monoclinic Hf2 S2 Se3 Te1 V1 (Cm) / optPBE-vdW / net magnetic moment μ: 0.14 μB/atom